Simulation summary

The reaction MoO2(acac)2 → MoO(acac)2* + O* (MoO2(acac)2 = bis(acetylacetonato)dioxomolybdenum) at a full inhibitor layer of (dimethylamino)trimethylsilane (bound by SiMe3(NMe2) → SiC5H14N* + ½ H2; 2.0 per nm²) on clean W(110) (10 Pa gas pressure, 1.48 nm² cell) was studied in transition-state theory on r²SCAN+rVV10 (remark: not checked against measurements; the inhibitors move aside, over an unknown barrier; with estimated vibrations), where its log10(net TOF / s⁻¹) at 150 °C, without competing reactions equals 4.1, its log10(net TOF / s⁻¹) at 250 °C, without competing reactions equals 4.1 and its log10(net TOF / s⁻¹) at 350 °C, without competing reactions equals 3.9. The reaction LaCp3 → C15H14La* + H* (by C-H scission, on the surface's metal atoms; LaCp3 = tris(cyclopentadienyl)lanthanum) on bare TiN(100) (1.16 nm² cell, gas at 10 Pa) was studied in transition-state theory on optB88-vdW//r²SCAN+rVV10 (remark: r2SCAN+rVV10 missed its lab check on sticking probabilities; assumes that the H is carried off), where its log10(net TOF / s⁻¹) at 150 °C, without competing reactions equals 1.1, its log10(net TOF / s⁻¹) at 250 °C, without competing reactions equals 0.9, its log10(net TOF / s⁻¹) at 350 °C, without competing reactions equals 0.6 and its log10(net TOF / s⁻¹) at 450 °C, without competing reactions equals 0.4. The reaction O-H* + HfCp(NMe2)3 → O-Hf(C5H5)(NMe2)2* + HNMe2 (HfCp(NMe2)3 = (cyclopentadienyl)tris(dimethylamido)hafnium) at a full inhibitor layer of 1,2,4-triazole (bound by triazole + OH* → C2H2N3* + H2O; 4.2 per nm²) on amorphous HfO2 surface with an OH density of 6.7 nm⁻² (10 Pa gas pressure, 1.19 nm² cell) was studied in transition-state theory on HSE06-D3(BJ)//r²SCAN+rVV10 (remark: not checked against measurements; a surface atom is drawn up, over an unknown barrier; from a constrained structure, not a true saddle; one patch of a glass that a learned potential made; with estimated vibrations), where its log10(net TOF / s⁻¹) at 150 °C, without competing reactions equals -26.8, its log10(net TOF / s⁻¹) at 250 °C, without competing reactions equals -23.0 and its log10(net TOF / s⁻¹) at 350 °C, without competing reactions equals -20.5. The reaction Ru(PhEt)(Et-chd) → Ru(PhEt)* + Et-chd (with further changes of bonds; Ru(PhEt)(Et-chd) = (1-ethyl-1,4-cyclohexadiene)(ethylbenzene)ruthenium) on (101) face of α-cristobalite (SiO2) bearing 4.9 silicon–hydrogen bonds per square nanometer (10 Pa gas pressure, 1.63 nm² cell) was studied in transition-state theory on optB88-vdW//r²SCAN+rVV10 (remark: r2SCAN+rVV10 missed its lab check on sticking probabilities; a lower path may exist; an upper limit; from a constrained structure, not a true saddle; other bonds change too; with estimated vibrations), where its log10(net TOF / s⁻¹) at 150 °C, without competing reactions equals -9.0, its log10(net TOF / s⁻¹) at 250 °C, without competing reactions equals -7.4, its log10(net TOF / s⁻¹) at 350 °C, without competing reactions equals -6.3 and its log10(net TOF / s⁻¹) at 450 °C, without competing reactions equals -5.4. Within transition-state theory on rev-vdW-DF2//r²SCAN+rVV10, the reaction MoOCl4 → MoOCl3* + Cl* on bare Ru(10-10) (0.92 nm² cell, gas at 10 Pa) (remark: this method missed its lab check on sticking probabilities; a bond of the adsorbed molecule is much longer than in the gas; its electronic state is in doubt; other bonds change too; r2SCAN+rVV10's magnetism here may be an artefact) is found to have a log10(net TOF / s⁻¹) at 150 °C, without competing reactions of 4.2, a log10(net TOF / s⁻¹) at 250 °C, without competing reactions of 4.2, a log10(net TOF / s⁻¹) at 350 °C, without competing reactions of 4.1 and a log10(net TOF / s⁻¹) at 450 °C, without competing reactions of 4.1. Within transition-state theory on r²SCAN+rVV10, the reaction HfI4 → HfI3* + I* at a full inhibitor layer of acetic acid (bound by AcOH → C2H3O2* + ½ H2; 6.7 per nm²), less one molecule per cell, on bare Cu(111) (1.48 nm² cell, gas at 10 Pa) (remark: not checked against measurements; from a constrained structure, not a true saddle; the inhibitors move aside, over an unknown barrier; the top may be a constrained point on the way into the layer; with estimated vibrations) is found to have a log10(net TOF / s⁻¹) at 150 °C, without competing reactions of 0.1, a log10(net TOF / s⁻¹) at 250 °C, without competing reactions of -0.1 and a log10(net TOF / s⁻¹) at 350 °C, without competing reactions of -0.3. Within transition-state theory on optB88-vdW//r²SCAN+rVV10, the reaction MoCl5 → MoCl4* + Cl* at a full inhibitor layer of butylphosphonic acid (bound by BuPO3H2 → PC4H10O3* + ½ H2; 5.2 per nm²), less one molecule per cell, on distorted cubic TaN(100), bare (10 Pa gas pressure, 1.54 nm² cell) (remark: not checked against measurements; each molecule is taken to wait as the bound ion; from a constrained structure, not a true saddle; its electronic state is in doubt; the adsorbed precursor is ionized, so this holds only at about one per cell; the ideal slab's distortion is peculiar to this cell; the product can fall back, so it assumes a further step that takes 1 s; the reference layer relaxed to a lower form; the top may be a constrained point on the way into the layer; with estimated vibrations) is found to have a log10(net TOF / s⁻¹) at 250 °C, without competing reactions of -3.7, a log10(net TOF / s⁻¹) at 400 °C, without competing reactions of -3.5 and a log10(net TOF / s⁻¹) at 550 °C, without competing reactions of -3.6. The reaction O-H* + GaCl3 → O-GaCl2* + HCl at a full inhibitor layer of aniline (bound by aniline + OH* → C6H6N* + H2O; 4.5 per nm²), less one molecule per cell, on amorphous Al2O3 surface with an OH density of 7.2 nm⁻² (10 Pa gas pressure, 1.11 nm² cell) was studied in transition-state theory on r²SCAN+rVV10 (remark: not checked against measurements; one patch of a glass that a learned potential made; the slab has a lower form; with estimated vibrations), where its log10(net TOF / s⁻¹) at 150 °C, without competing reactions equals 2.4, its log10(net TOF / s⁻¹) at 250 °C, without competing reactions equals 2.5 and its log10(net TOF / s⁻¹) at 350 °C, without competing reactions equals 1.9. Within transition-state theory on r²SCAN+rVV10, the reaction N-H* + Ru(EtCp)2 → N-Ru(EtCp)* + EtCpH (Ru(EtCp)2 = bis(ethylcyclopentadienyl)ruthenium) at a full inhibitor layer of pinacolborane (bound by HBpin + H* → BC6H12O2* + H2; 1.7 per nm²) on non-crystalline Si3N4 with 4.3 surface NH2 and 4.3 surface NH per square nanometer (10 Pa gas pressure, 1.16 nm² cell) (remark: not checked against measurements; its edge-sharing tetrahedra may be unusually reactive; one patch of a glass that a learned potential made; the slab has a lower form; with estimated vibrations) is found to have a log10(net TOF / s⁻¹) at 150 °C, without competing reactions of -26.6, a log10(net TOF / s⁻¹) at 250 °C, without competing reactions of -20.8 and a log10(net TOF / s⁻¹) at 350 °C, without competing reactions of -17.0. The reaction InCp → In* + C5H5* (InCp = (cyclopentadienyl)indium) at a full inhibitor layer of butanethiol (bound by BuSH → C4H9S* + ½ H2; 5.9 per nm²) on clean Mo(110) (10 Pa gas pressure, 1.54 nm² cell) was studied in transition-state theory on optB88-vdW//r²SCAN+rVV10 (remark: not checked against measurements; a higher saddle may lie on the way; from a constrained structure, not a true saddle; other bonds change too; the inhibitors move aside, over an unknown barrier; the product can fall back, so it assumes a further step that takes 1 s; the top may be a constrained point on the way into the layer; with estimated vibrations), where its log10(net TOF / s⁻¹) at 150 °C, without competing reactions equals -34.2, its log10(net TOF / s⁻¹) at 250 °C, without competing reactions equals -30.2 and its log10(net TOF / s⁻¹) at 350 °C, without competing reactions equals -27.5. Within transition-state theory on optB88-vdW//r²SCAN+rVV10, the reaction O-[C3H9Si]* + HfCl4 → O-HfCl3* + [C3H9Si]Cl at a full inhibitor layer of (dimethylamino)trimethylsilane (bound by SiMe3(NMe2) + H* → SiC3H9* + C2H7N; 3.4 per nm²) on Si(100)-(2×1) with one Si–OH and one Si–H per dimer and all Si–OH sites along the same edge of the row (10 Pa gas pressure, 1.18 nm² cell) (remark: not checked against measurements; from a constrained structure, not a true saddle; the final products' energy is unknown; with estimated vibrations) is found to have a log10(net TOF / s⁻¹) at 150 °C, without competing reactions of -37.8, a log10(net TOF / s⁻¹) at 250 °C, without competing reactions of -30.8 and a log10(net TOF / s⁻¹) at 350 °C, without competing reactions of -26.1. The reaction O-H* + Hf(NMe2)4 → O-Hf(NMe2)3* + HNMe2 (Hf(NMe2)4 = tetrakis(dimethylamido)hafnium) at a full inhibitor layer of bis(dimethylamino)dimethylsilane (bound by SiMe2(NMe2)2 + H* → SiC4H12N* + C2H7N; 1.9 per nm²) on disordered RuO2 layer on Ru(0001), with 3.8 OH per nm² (a model of ruthenium's native oxide) (1.57 nm² cell, gas at 10 Pa) was studied in transition-state theory on rev-vdW-DF2//r²SCAN+rVV10 (remark: not checked against measurements; from a constrained structure, not a true saddle; its electronic state is in doubt; one patch of a glass that a learned potential made; the top may be a constrained point on the way into the layer; with estimated vibrations), where its log10(net TOF / s⁻¹) at 150 °C, without competing reactions equals -9.5, its log10(net TOF / s⁻¹) at 250 °C, without competing reactions equals -8.7 and its log10(net TOF / s⁻¹) at 350 °C, without competing reactions equals -8.2. The reaction O-[C3H9Si]* + MoCl5 → O-MoCl4* + [C3H9Si]Cl at a full inhibitor layer of (dimethylamino)trimethylsilane (bound by SiMe3(NMe2) + H* → SiC3H9* + C2H7N; 2.8 per nm²) on hydroxylated wurtzite ZnO(0001), with 5.6 bridging OH per nm² (1.44 nm² cell, gas at 10 Pa) was studied in transition-state theory on optB88-vdW//r²SCAN+rVV10 (remark: not checked against measurements; a surface atom is drawn up, over an unknown barrier; from a constrained structure, not a true saddle; may be too low, as electrons probably enter the slab's coarsely sampled conduction band; other bonds change too; the polar slab has an unscreened field; the top may be a constrained point on the way into the layer; with estimated vibrations), where its log10(net TOF / s⁻¹) at 250 °C, without competing reactions equals -12.0, its log10(net TOF / s⁻¹) at 400 °C, without competing reactions equals -9.6 and its log10(net TOF / s⁻¹) at 550 °C, without competing reactions equals -8.1. The reaction C6H11* + H2 → C6H12 + H* at a full inhibitor layer of 3-hexyne (bound by hexyne + H* → C6H11*; 2.7 per nm²) on amorphous MoO3 surface bearing 4.1 OH groups per square nanometer, a model of the native oxide on Mo metal (10 Pa gas pressure, 1.46 nm² cell) was studied in transition-state theory on r²SCAN+rVV10 (remark: this method missed its lab check on layers' densities and losses; one patch of a glass that a learned potential made; the loss may only thin the layer), where its log10(net TOF / s⁻¹) at 150 °C, without competing reactions equals -16.6, its log10(net TOF / s⁻¹) at 250 °C, without competing reactions equals -12.8, its log10(net TOF / s⁻¹) at 350 °C, without competing reactions equals -10.2 and its log10(net TOF / s⁻¹) at 450 °C, without competing reactions equals -8.3.